Simulation summary

According to r²SCAN on HSE06 geometries, the F$_{\mathrm{i}}$–F$_{\mathrm{O}}$ pair in baddeleyite-type HfO$_{2}$ (charge +1, spin 1/2, on the O site with 3 Hf at a mean 2.08 Å, about C1 symmetry, nucleus: Hf with 7 O at 2.04 to 2.24 Å, 4.24 Å from the atom with the most spin) (remark: a lower, rearranged state exists; the isotropic part lacks core polarization) has a ¹⁷⁷Hf Fermi contact hyperfine interaction of 11.5 MHz and an axial part (A∥ − A$_{iso}$)/2 of the ¹⁷⁷Hf hyperfine tensor of 2.88 MHz.